Computed values

- reaction N2H4* → 2 NH2* on Mo(110) precovered with 1.7 PhEt per nm², 1.75 nm² cell, PhEt: ethylbenzene: harmonic transition-state theory on r²SCAN+rVV10//rev-vdW-DF2 (remark: the same calculation in rev-vdW-DF2 missed its lab check on clean surfaces' barriers; the search may have missed a lower arrangement of the layer) decadic logarithm of the forward rate coefficient in s⁻¹ at 200 °C 9.9, decadic logarithm of the forward rate coefficient in s⁻¹ at 300 °C 10.6, decadic logarithm of the forward rate coefficient in s⁻¹ at 400 °C 11.0, 300 °C reverse rate constant per site at unit coverages, log10(k/s⁻¹) -16.7
- dissociation of adsorbed RuCl2(CO)3 into adsorbed RuCl(CO)3 and adsorbed Cl on the Ru/Si-terminated (110) surface of CsCl-type RuSi: harmonic transition-state theory on optB88-vdW//rev-vdW-DF2 (remark: the same calculation in rev-vdW-DF2 missed its lab check on barriers) decadic logarithm of the forward rate coefficient in s⁻¹ at 200 °C 10.1, decadic logarithm of the forward rate coefficient in s⁻¹ at 300 °C 10.6, decadic logarithm of the forward rate coefficient in s⁻¹ at 400 °C 10.9, 300 °C reverse rate constant per site at unit coverages, log10(k/s⁻¹) 9.0, log10 of the reactive sticking probability at 300 °C 0.0
- surface dissociation step H2(ad) → 2 H(ad) on iridium(111) with a pre-existing zinc coverage of 15.5 atoms per nm², slab area 1.03 × 10⁻¹⁴ cm² per cell: harmonic transition-state theory on optB88-vdW//rev-vdW-DF2 (remark: the same calculation in rev-vdW-DF2 missed its lab check on clean surfaces' barriers; only an estimate, as no saddle converged) decadic logarithm of the forward rate coefficient in s⁻¹ at 200 °C -5.1, decadic logarithm of the forward rate coefficient in s⁻¹ at 300 °C -2.5, decadic logarithm of the forward rate coefficient in s⁻¹ at 400 °C -0.7, 300 °C reverse rate constant per site at unit coverages, log10(k/s⁻¹) 7.9, log10 of the reactive sticking probability at 300 °C -13.7
- dissociation of adsorbed CH3C(C)C into adsorbed CH2C(C)C and H on Ru(10-15): harmonic transition-state theory on RPBE//rev-vdW-DF2 decadic logarithm of the forward rate coefficient in s⁻¹ at 200 °C 6.2, decadic logarithm of the forward rate coefficient in s⁻¹ at 300 °C 7.3, decadic logarithm of the forward rate coefficient in s⁻¹ at 400 °C 8.1, 300 °C reverse rate constant per site at unit coverages, log10(k/s⁻¹) 6.8
- the reaction SiCl(CH3)3* → Si(CH3)3* + Cl* on W(110): harmonic transition-state theory on RPBE//rev-vdW-DF2 (remark: the reactant is unbound in this method, so this means little) decadic logarithm of the forward rate coefficient in s⁻¹ at 200 °C 4.8, decadic logarithm of the forward rate coefficient in s⁻¹ at 300 °C 6.1, decadic logarithm of the forward rate coefficient in s⁻¹ at 400 °C 7.0
- the reaction Al(C2H5)2(Cp)* → Al(C2H5)2* + (Cp)* on Al-terminated RuAl(100): harmonic transition-state theory on r²SCAN+rVV10//rev-vdW-DF2 (remark: the same calculation in rev-vdW-DF2 missed its lab check on barriers) decadic logarithm of the forward rate coefficient in s⁻¹ at 200 °C 9.4, decadic logarithm of the forward rate coefficient in s⁻¹ at 300 °C 10.1, decadic logarithm of the forward rate coefficient in s⁻¹ at 400 °C 10.6, 300 °C reverse rate constant per site at unit coverages, log10(k/s⁻¹) 9.9, log10 of the reactive sticking probability at 300 °C 0.0
- the reaction Ta((CH3)3CN)(N(CH3)2)3(NH2)* → Ta((CH3)3CN)(N(CH3)2)3(NH)* + H* on N-terminated ε-TaN(10-11): harmonic transition-state theory on r²SCAN+rVV10//rev-vdW-DF2 (remark: the same calculation in rev-vdW-DF2 missed its lab check on barriers) decadic logarithm of the forward rate coefficient in s⁻¹ at 200 °C 6.3, decadic logarithm of the forward rate coefficient in s⁻¹ at 300 °C 7.5, decadic logarithm of the forward rate coefficient in s⁻¹ at 400 °C 8.4, 300 °C reverse rate constant per site at unit coverages, log10(k/s⁻¹) -4.4
- SiH2Br* dissociation into SiHBr* and H* on the Si-terminated C49-TiSi2(021) surface (a < c < b): harmonic transition-state theory on RPBE//rev-vdW-DF2 (remark: the barrier may be too low, as DFT didn't follow the whole path) decadic logarithm of the forward rate coefficient in s⁻¹ at 200 °C 7.7, decadic logarithm of the forward rate coefficient in s⁻¹ at 300 °C 8.7, decadic logarithm of the forward rate coefficient in s⁻¹ at 400 °C 9.4, 300 °C reverse rate constant per site at unit coverages, log10(k/s⁻¹) 6.5
- dissociation step *SiH3SiH2 → *SiH3 + *SiH2 on the (111) facet of Ni: harmonic transition-state theory on optB88-vdW//rev-vdW-DF2 (remark: the same calculation in rev-vdW-DF2 missed its lab check on barriers; the path may rise further; a lower path, on which other bonds change too, may exist; only an estimate, as no saddle converged; further bonds break past the saddle) decadic logarithm of the forward rate coefficient in s⁻¹ at 200 °C 6.7, decadic logarithm of the forward rate coefficient in s⁻¹ at 300 °C 7.7, decadic logarithm of the forward rate coefficient in s⁻¹ at 400 °C 8.3, 300 °C reverse rate constant per site at unit coverages, log10(k/s⁻¹) -1.4
- reaction cod* + O* → cyclo[CH2CH2CHCHCH2CHCHCH]* + OH* on Rh(211), cod: 1,5-cyclooctadiene: harmonic transition-state theory on RPBE//rev-vdW-DF2 log10 of the forward rate constant in s⁻¹ at 200 °C, per site at unit coverages -3.8, log10 of the forward rate constant in s⁻¹ at 300 °C, per site at unit coverages -0.9, log10 of the forward rate constant in s⁻¹ at 400 °C, per site at unit coverages 1.2, 300 °C reverse rate constant per site at unit coverages, log10(k/s⁻¹) -3.3
- bond-breaking step that turns adsorbed TiF2 into adsorbed TiF plus fluorine adatom on Si/Ti-terminated Ti5Si3(0001): harmonic transition-state theory on RPBE//rev-vdW-DF2 (remark: its magnetic state may differ from rev-vdW-DF2's; the program warned about an electronic state) decadic logarithm of the forward rate coefficient in s⁻¹ at 200 °C 6.3, decadic logarithm of the forward rate coefficient in s⁻¹ at 300 °C 7.5, decadic logarithm of the forward rate coefficient in s⁻¹ at 400 °C 8.3, 300 °C reverse rate constant per site at unit coverages, log10(k/s⁻¹) 6.0
- reaction Ti(N(CH3)2)2Cl2* + H* → Ti(N(CH3)2)2Cl* + HCl* on Al-terminated γ-TiAl(110): harmonic transition-state theory on optB88-vdW//rev-vdW-DF2 (remark: the same calculation in rev-vdW-DF2 missed its lab check on barriers) log10 of the forward rate constant in s⁻¹ at 200 °C, per site at unit coverages -11.7, log10 of the forward rate constant in s⁻¹ at 300 °C, per site at unit coverages -7.2, log10 of the forward rate constant in s⁻¹ at 400 °C, per site at unit coverages -4.1, 300 °C reverse rate constant per site at unit coverages, log10(k/s⁻¹) 6.3
- reaction Ta(N(CH3)2)5* → Ta(CH3NCH2)(N(CH3)2)4* + H* on Al-terminated Al3Ta(110): harmonic transition-state theory on r²SCAN+rVV10//rev-vdW-DF2 (remark: the same calculation in rev-vdW-DF2 missed its lab check on barriers; the barrier may be too low, as DFT didn't follow the whole path) decadic logarithm of the forward rate coefficient in s⁻¹ at 200 °C 1.2, decadic logarithm of the forward rate coefficient in s⁻¹ at 300 °C 3.3, decadic logarithm of the forward rate coefficient in s⁻¹ at 400 °C 4.8, 300 °C reverse rate constant per site at unit coverages, log10(k/s⁻¹) 3.9, log10 of the reactive sticking probability at 300 °C -7.8
- decomposition of the BH adsorbate to B and H adatoms on cobalt (0001): harmonic transition-state theory on optB88-vdW//rev-vdW-DF2 (remark: the same calculation in rev-vdW-DF2 missed its lab check on barriers) decadic logarithm of the forward rate coefficient in s⁻¹ at 200 °C 5.8, decadic logarithm of the forward rate coefficient in s⁻¹ at 300 °C 7.1, decadic logarithm of the forward rate coefficient in s⁻¹ at 400 °C 8.0, 300 °C reverse rate constant per site at unit coverages, log10(k/s⁻¹) 10.2
- reaction Ir(acac)(CO)2* → Ir(CO)2* + acac* on Al/Ir-terminated IrAl(110), acac: acetylacetonate: harmonic transition-state theory on r²SCAN+rVV10//rev-vdW-DF2 (remark: the same calculation in rev-vdW-DF2 missed its lab check on barriers; DFT didn't follow the whole path) decadic logarithm of the forward rate coefficient in s⁻¹ at 200 °C 0.6, decadic logarithm of the forward rate coefficient in s⁻¹ at 300 °C 2.5, decadic logarithm of the forward rate coefficient in s⁻¹ at 400 °C 3.8, 300 °C reverse rate constant per site at unit coverages, log10(k/s⁻¹) -2.1, log10 of the reactive sticking probability at 300 °C 0.0
- the reaction Co(PF3)* → Co* + PF3* on Si-terminated CoSi2(111): harmonic transition-state theory on rev-vdW-DF2 (remark: this method missed its lab check on barriers; the barrier may be too low, as DFT didn't follow the whole path) decadic logarithm of the forward rate coefficient in s⁻¹ at 200 °C -5.0, decadic logarithm of the forward rate coefficient in s⁻¹ at 300 °C -1.8, decadic logarithm of the forward rate coefficient in s⁻¹ at 400 °C 0.4, 300 °C reverse rate constant per site at unit coverages, log10(k/s⁻¹) 3.3
- surface reaction CH3C(CH2)NC(CH3)NC(CH2)CH3(a) → CH3C(CH2)NC(CH3)NCCH3(a) + CH2(a) over Ni-terminated Ni2Si(100) (δ phase, axes b < a < c): harmonic transition-state theory on RPBE//rev-vdW-DF2 decadic logarithm of the forward rate coefficient in s⁻¹ at 200 °C -0.9, decadic logarithm of the forward rate coefficient in s⁻¹ at 300 °C 1.6, decadic logarithm of the forward rate coefficient in s⁻¹ at 400 °C 3.4, 300 °C reverse rate constant per site at unit coverages, log10(k/s⁻¹) 9.5
- reaction Al(CH3CH(CH2)CH3)(iPr-amd)* → Al(CH3CH(CH2)CH3)* + iPr-amd* on Al/Ni-terminated NiAl(110), iPr-amd: N,N'-diisopropylacetamidinate: harmonic transition-state theory on r²SCAN+rVV10//rev-vdW-DF2 (remark: the same calculation in rev-vdW-DF2 missed its lab check on barriers; the saddle has no imaginary mode on a rigid slab; DFT didn't follow the whole path) decadic logarithm of the forward rate coefficient in s⁻¹ at 200 °C 3.7, decadic logarithm of the forward rate coefficient in s⁻¹ at 300 °C 5.4, decadic logarithm of the forward rate coefficient in s⁻¹ at 400 °C 6.5, 300 °C reverse rate constant per site at unit coverages, log10(k/s⁻¹) 8.1
- the reaction SiH3I* → SiH2I* + H* on Ni/Si-terminated NiSi(111): harmonic transition-state theory on rev-vdW-DF2 (remark: this method missed its lab check on barriers; DFT didn't follow the whole path) decadic logarithm of the forward rate coefficient in s⁻¹ at 200 °C 10.3, decadic logarithm of the forward rate coefficient in s⁻¹ at 300 °C 10.5, decadic logarithm of the forward rate coefficient in s⁻¹ at 400 °C 10.7, 300 °C reverse rate constant per site at unit coverages, log10(k/s⁻¹) 0.4, log10 of the reactive sticking probability at 300 °C -0.8
- Mo(OH)* dissociation to MoO* and H* on Mo/Si-terminated t-MoSi2(110): harmonic transition-state theory on r²SCAN+rVV10//rev-vdW-DF2 (remark: the same calculation in rev-vdW-DF2 missed its lab check on barriers) decadic logarithm of the forward rate coefficient in s⁻¹ at 200 °C 0.4, decadic logarithm of the forward rate coefficient in s⁻¹ at 300 °C 2.4, decadic logarithm of the forward rate coefficient in s⁻¹ at 400 °C 3.8, 300 °C reverse rate constant per site at unit coverages, log10(k/s⁻¹) 2.8
- MoO2(NH)Br_ads → MoO2Br_ads + NH_ads on Mo2N(001) (β phase, Mo/N surface termination): harmonic transition-state theory on RPBE//rev-vdW-DF2 (remark: the program warned about an electronic state) decadic logarithm of the forward rate coefficient in s⁻¹ at 200 °C 2.6, decadic logarithm of the forward rate coefficient in s⁻¹ at 300 °C 4.5, decadic logarithm of the forward rate coefficient in s⁻¹ at 400 °C 5.9
- iodine transfer from adsorbed SiI3N(C(CH3)(NCH3))(CH3) to the Si-terminated (011) face of IrSi (axis order b < a < c) to form SiI2N(C(CH3)(NCH3))(CH3)* + I*: harmonic transition-state theory on rev-vdW-DF2 (remark: this method missed its lab check on barriers; a lower, chelated state may have been missed) decadic logarithm of the forward rate coefficient in s⁻¹ at 200 °C 12.1, decadic logarithm of the forward rate coefficient in s⁻¹ at 300 °C 12.1, decadic logarithm of the forward rate coefficient in s⁻¹ at 400 °C 12.2
- surface reaction Cu(CH3C(CH2)CH3)(ads) → Cu(ads) + CH3C(CH2)CH3(ads) on θ-CuAl2(001), Al-terminated: harmonic transition-state theory on r²SCAN+rVV10//rev-vdW-DF2 (remark: the same calculation in rev-vdW-DF2 missed its lab check on barriers; the saddle has no imaginary mode on a rigid slab; the saddle is mainly another motion than the bond's breaking) decadic logarithm of the forward rate coefficient in s⁻¹ at 200 °C 1.6, decadic logarithm of the forward rate coefficient in s⁻¹ at 300 °C 3.4, decadic logarithm of the forward rate coefficient in s⁻¹ at 400 °C 4.6
- dissociation step *CHCHCC → *C2H2 + *C2 on the (110) facet of RhAl terminated by both Al and Rh: harmonic transition-state theory on optB88-vdW//rev-vdW-DF2 (remark: the same calculation in rev-vdW-DF2 missed its lab check on barriers) decadic logarithm of the forward rate coefficient in s⁻¹ at 200 °C -2.6, decadic logarithm of the forward rate coefficient in s⁻¹ at 300 °C 0.1, decadic logarithm of the forward rate coefficient in s⁻¹ at 400 °C 2.0, 300 °C reverse rate constant per site at unit coverages, log10(k/s⁻¹) 0.1